DFT results

Q: What does r2SCAN give for Y2IrAuC in P4/mmm?
A: The EFG tensor eigenvalue V_zz for Ir is -68.2 ×10²¹ V/m², the (V_xx − V_yy)/V_zz at the Ir site is 0.00, the abs(C_Q) for Ir is 1346 MHz and the Ir NQR frequency ν_NQR (highest line) is 673 MHz.

Q: What does r2SCAN give for La2Mg4PtAu in Amm2?
A: The EFG tensor eigenvalue V_zz for Pt is 33.5 ×10²¹ V/m², the (V_xx − V_yy)/V_zz at the Pt site is 0.41, the EFG tensor eigenvalue V_zz for Au is 29.7 ×10²¹ V/m², the (V_xx − V_yy)/V_zz at the Au site is 0.39, the abs(C_Q) for Au is 393 MHz and the Au NQR frequency ν_NQR (highest line) is 202 MHz.

Q: What does r2SCAN give for RhPt4 in I4/m?
A: The EFG tensor eigenvalue V_zz for Rh is -0.13 ×10²¹ V/m², the EFG tensor eigenvalue V_zz for Pt is -1.13 ×10²¹ V/m² and the (V_xx − V_yy)/V_zz at the Pt site is 0.69.

Q: What does r2SCAN give for ScPtZn3 in P2_1/m?
A: The EFG tensor eigenvalue V_zz for Pt is -13.7 ×10²¹ V/m² and the (V_xx − V_yy)/V_zz at the Pt site is 0.41.

Q: What does r²SCAN+rVV10 give for Rb6HgBr8 in R-3?
A: The EFG tensor eigenvalue V_zz for Hg is 0.11 ×10²¹ V/m² and the (V_xx − V_yy)/V_zz at the Hg site is 0.00.

Q: What does r2SCAN give for PtIn in P6_3/mmc?
A: The EFG tensor eigenvalue V_zz for Pt is -39.1 ×10²¹ V/m² and the (V_xx − V_yy)/V_zz at the Pt site is 0.00.

Q: What does r²SCAN+rVV10 give for K6AuCl5 in C2/m?
A: The EFG tensor eigenvalue V_zz for Au is -0.26 ×10²¹ V/m², the (V_xx − V_yy)/V_zz at the Au site is 0.25, the abs(C_Q) for Au is 3.45 MHz and the Au NQR frequency ν_NQR (highest line) is 1.74 MHz.

Task: estimate the r²SCAN+rVV10 result for Ba3NiAu in C2/m.
Answer: EFG tensor eigenvalue V_zz for Ni 1.56 ×10²¹ V/m², (V_xx − V_yy)/V_zz at the Ni site 0.17, abs(C_Q) for Ni 6.10 MHz, Ni NQR frequency ν_NQR (highest line) 3.07 MHz, EFG tensor eigenvalue V_zz for Au 8.05 ×10²¹ V/m² and (V_xx − V_yy)/V_zz at the Au site 0.24

Task: estimate the r2SCAN result for Y3IrSn in Cmcm.
Answer: EFG tensor eigenvalue V_zz for Ir 12.1 ×10²¹ V/m², (V_xx − V_yy)/V_zz at the Ir site 0.55, abs(C_Q) for Ir 240 MHz and Ir NQR frequency ν_NQR (highest line) 126 MHz

Q: What does r2SCAN give for IrCu4Zn5 in P4/mmm?
A: The EFG tensor eigenvalue V_zz for Ir is 8.75 ×10²¹ V/m², the (V_xx − V_yy)/V_zz at the Ir site is 0.00, the abs(C_Q) for Ir is 173 MHz and the Ir NQR frequency ν_NQR (highest line) is 86.3 MHz.

Task: estimate the r2SCAN result for Ba3Au2Al2 in Immm.
Answer: EFG tensor eigenvalue V_zz for Au -32.5 ×10²¹ V/m², (V_xx − V_yy)/V_zz at the Au site 0.38, abs(C_Q) for Au 429 MHz and Au NQR frequency ν_NQR (highest line) 220 MHz

Task: estimate the r2SCAN result for YAgHg2F8 in I422.
Answer: EFG tensor eigenvalue V_zz for Hg 18.2 ×10²¹ V/m² and (V_xx − V_yy)/V_zz at the Hg site 0.54

Q: What does r2SCAN give for WMnIr2 in P4/mmm?
A: The EFG tensor eigenvalue V_zz for Ir is -6.49 ×10²¹ V/m², the (V_xx − V_yy)/V_zz at the Ir site is 0.69, the abs(C_Q) for Ir is 128 MHz and the Ir NQR frequency ν_NQR (highest line) is 68.9 MHz.

Q: What does r2SCAN give for IrSe2F in C2/m?
A: The EFG tensor eigenvalue V_zz for Ir is -23.9 ×10²¹ V/m², the (V_xx − V_yy)/V_zz at the Ir site is 0.62, the abs(C_Q) for Ir is 471 MHz and the Ir NQR frequency ν_NQR (highest line) is 250 MHz.

Q: What does r2SCAN give for CoNi3Pt in P2_1/m?
A: The EFG tensor eigenvalue V_zz for Pt is -2.16 ×10²¹ V/m² and the (V_xx − V_yy)/V_zz at the Pt site is 0.66.

Task: estimate the r2SCAN result for PtZnGa in P4_2/mmc.
Answer: EFG tensor eigenvalue V_zz for Pt 6.37 ×10²¹ V/m² and (V_xx − V_yy)/V_zz at the Pt site 0.09

Q: What does r2SCAN give for Ba7IrAu3 in Cm?
A: The EFG tensor eigenvalue V_zz for Ir is 6.51 ×10²¹ V/m², the (V_xx − V_yy)/V_zz at the Ir site is 0.99, the abs(C_Q) for Ir is 128 MHz and the Ir NQR frequency ν_NQR (highest line) is 73.9 MHz.

Q: What does r2SCAN give for TaIrGa in P-6m2?
A: The EFG tensor eigenvalue V_zz for Ir is 11.5 ×10²¹ V/m² and the (V_xx − V_yy)/V_zz at the Ir site is 0.00.

Task: estimate the r2SCAN result for Tm4Os7Ge6 in Im-3m.
Answer: EFG tensor eigenvalue V_zz for Ge -0.40 ×10²¹ V/m², (V_xx − V_yy)/V_zz at the Ge site 0.00, abs(C_Q) for Ge 1.92 MHz and Ge NQR frequency ν_NQR (highest line) 0.320 MHz

Task: estimate the r2SCAN result for SrIrSn in C2/m.
Answer: EFG tensor eigenvalue V_zz for Ir 26.3 ×10²¹ V/m² and (V_xx − V_yy)/V_zz at the Ir site 0.24

Task: estimate the r²SCAN+rVV10 result for AgHg2AlTe4 in I-42m.
Answer: EFG tensor eigenvalue V_zz for Hg -1.91 ×10²¹ V/m², (V_xx − V_yy)/V_zz at the Hg site 0.00, abs(C_Q) for Hg 17.8 MHz and Hg NQR frequency ν_NQR (highest line) 8.92 MHz

Task: estimate the r2SCAN result for MnRhPtGa in I-4m2.
Answer: EFG tensor eigenvalue V_zz for Pt 15.9 ×10²¹ V/m² and (V_xx − V_yy)/V_zz at the Pt site 0.00

Task: estimate the r2SCAN result for PtCu2Au in Pmmm.
Answer: EFG tensor eigenvalue V_zz for Au 13.0 ×10²¹ V/m², (V_xx − V_yy)/V_zz at the Au site 0.90, abs(C_Q) for Au 171 MHz and Au NQR frequency ν_NQR (highest line) 96.6 MHz

Task: estimate the r2SCAN result for Pt5SiBi in P4/mmm.
Answer: EFG tensor eigenvalue V_zz for Si 0.29 ×10²¹ V/m²